First-principles data

Formula; Space group; Functional; Result
lithium radium aluminum sulfide (LiRa2AlS4); P21/m, no. 11; r2SCAN+rVV10; "d_NN(Al–S) 2.24 Å; d_NN(Li–S) 2.37 Å; d_NN(Ra–S) 3.24 Å"
thallium barium oxide (Tl2BaO4); Fd-3m, no. 227; DFT-r2SCAN; "d_NN(Tl–O) 2.31 Å; d_NN(Ba–O) 2.49 Å"
Mg6MnRh5; Cmmm; DFT-r2SCAN; "d_NN(Mg–Rh) 2.62 Å; d_NN(Mg–Mn) 2.76 Å"
C20H14F4I2N4O2; P-1, no. 2; r2SCAN+rVV10; d_NN(C–I) 2.10 Å
C20H16Br2CuN8O8; P-1; r2SCAN+rVV10; "d_NN(O–H) 1.01 Å; d_NN(N–H) 1.04 Å; d_NN(C–H) 1.07 Å; d_NN(C–O) 1.23 Å; C–C nearest-neighbor distance 1.34 Å; d_NN(C–N) 1.34 Å"
LaAu6In; Pmm2; DFT-r2SCAN; "d_NN(Au–In) 2.79 Å; Au–Au nearest-neighbor distance 2.82 Å; d_NN(La–Au) 3.13 Å"
magnesium rhodium beryllium boride (Mg2Rh5BeB2); P4/mbm, no. 127; DFT-r2SCAN; "d_NN(Rh–B) 2.14 Å; d_NN(Rh–Be) 2.46 Å; d_NN(Mg–B) 2.52 Å"
rubidium calcium thorium sulfide (Rb2CaThS4); P2/m, no. 10; r2SCAN+rVV10; "d_NN(Th–S) 2.76 Å; d_NN(Ca–S) 2.87 Å; d_NN(Rb–S) 3.28 Å"
YCu3(OH)6Cl3; P-3m1; r2SCAN+U; "d_NN(O–H) 0.97 Å; d_NN(Cu–O) 1.97 Å; d_NN(Y–O) 2.36 Å; d_NN(H–Cl) 2.37 Å"
calcium cadmium neptunium oxide (Ca2CdNpO6); R3, no. 146; DFT-r2SCAN; "d_NN(Np–O) 2.07 Å; d_NN(Cd–O) 2.25 Å; d_NN(Ca–O) 2.31 Å"
Fr5NbS4Cl2; Amm2, no. 38; r2SCAN+rVV10; "d_NN(Nb–S) 2.28 Å; d_NN(Fr–S) 3.45 Å; d_NN(Fr–Cl) 3.50 Å"
K4U3ZrSe8; R-3m; r2SCAN+rVV10; "d_NN(Zr–Se) 2.81 Å; d_NN(U–Se) 2.93 Å; d_NN(K–Se) 3.23 Å"
MgNb4VO12; P1; r2SCAN+U; "d_NN(Nb–O) 1.81 Å; d_NN(Mg–O) 2.03 Å; d_NN(V–O) 2.07 Å"
yttrium scandium antimonide (YSc2Sb3); I4/mmm, no. 139; r2SCAN+rVV10; "d_NN(Sc–Sb) 2.91 Å; d_NN(Y–Sb) 2.99 Å"
C20H18OS; P21, no. 4; r2SCAN+rVV10; "d_NN(C–H) 1.08 Å; d_NN(C–O) 1.22 Å; C–C nearest-neighbor distance 1.36 Å; d_NN(C–S) 1.70 Å"
intermetallic ScVPt2Sn2; Pmn21, no. 31; DFT-r2SCAN; "d_NN(V–Pt) 2.55 Å; d_NN(Pt–Sn) 2.65 Å; d_NN(Sc–Pt) 2.73 Å"
Tl2PdBrCl3; Amm2, no. 38; r2SCAN+rVV10; "d_NN(Pd–Cl) 2.31 Å; d_NN(Pd–Br) 2.44 Å; d_NN(Tl–Cl) 3.25 Å"
francium silver fluoride (FrAg3F6); P1, no. 1; DFT-r2SCAN; "d_NN(Ag–F) 2.08 Å; d_NN(Fr–F) 2.96 Å"
strontium bismuth oxide (Sr6Bi3O2); I4/mmm, no. 139; r2SCAN+rVV10; "d_NN(Sr–O) 2.43 Å; d_NN(Sr–Bi) 3.41 Å"
YCuAl4Ge2; R-3m; DFT-r2SCAN; "d_NN(Cu–Al) 2.43 Å; d_NN(Al–Ge) 2.55 Å; d_NN(Y–Ge) 2.95 Å"
rubidium potassium plutonium chloride (Rb2KPuCl6); P21/c, no. 14; r2SCAN+rVV10; "d_NN(Pu–Cl) 2.71 Å; d_NN(K–Cl) 3.01 Å; d_NN(Rb–Cl) 3.24 Å"
Pd4Pt5Zn; P4/mmm; DFT-r2SCAN; "d_NN(Pt–Zn) 2.65 Å; Pd–Pd nearest-neighbor distance 2.77 Å; d_NN(Pd–Pt) 2.77 Å"
intermetallic Sc4Pt9Al24; P-1, no. 2; DFT-r2SCAN; "d_NN(Pt–Al) 2.46 Å; d_NN(Sc–Al) 2.99 Å"
SrInP; Pnma; r2SCAN+rVV10; "d_NN(In–P) 2.57 Å; d_NN(Sr–P) 3.08 Å"
clerite (MnSb2S4); -; DFT-r2SCAN; "d_NN(Sb–S) 2.42 Å; d_NN(Mn–S) 2.53 Å"
intermetallic Mo5Fe; Cmmm, no. 65; DFT-r2SCAN; "Mo–Mo nearest-neighbor distance 2.67 Å; d_NN(Mo–Fe) 2.69 Å"
iridium germanide (Ir3Ge2); Cmcm, no. 63; DFT-r2SCAN; d_NN(Ir–Ge) 2.45 Å
Y2ScAlS6; R3; DFT-r2SCAN; "d_NN(Al–S) 2.41 Å; d_NN(Sc–S) 2.54 Å; d_NN(Y–S) 2.69 Å"
intermetallic ScNb2Mn9; C2/m, no. 12; DFT-r2SCAN; "Mn–Mn nearest-neighbor distance 2.42 Å; d_NN(Nb–Mn) 2.83 Å; d_NN(Sc–Mn) 2.90 Å"
Cs2Co3S4; P63/mmc; DFT-r2SCAN; "d_NN(Co–S) 2.20 Å; d_NN(Cs–S) 3.49 Å"
zirconium rhodium telluride (Zr6RhTe2); P-62m, no. 189; DFT-r2SCAN; "d_NN(Zr–Rh) 2.67 Å; d_NN(Zr–Te) 3.00 Å"
CaRh2GeP; I4mm; DFT-r2SCAN; "d_NN(Rh–P) 2.35 Å; d_NN(Rh–Ge) 2.46 Å; d_NN(Ca–Ge) 3.13 Å"